C10H8I2N2Pt (C2/c)
functional: DFT-LDA
remark: doubtful
CBM effective mass: 2.61 m₀

VS2H (R3m, no. 160)
functional: rVV10
ΔHf: -0.7 eV atom⁻¹